Computed values

PBEsol run on MgCd3SeTe3 [P3m1] finished: elastic constant C13 = 29.69 GPa, elastic constant C33 = 68.85 GPa, elastic constant C44 = 10.91 GPa, Hill-averaged Poisson ratio = 0.360, polycrystalline P-wave velocity = 3.360 km s⁻¹, vt (polycrystal) = 1.571 km s⁻¹
MACE-MPA-0 (machine-learned potential) run on Hf2RuPdP2 [Ama2, orthorhombic] finished: vt (polycrystal) = 1.641 km s⁻¹, elastic Debye temperature θD = 212.6 K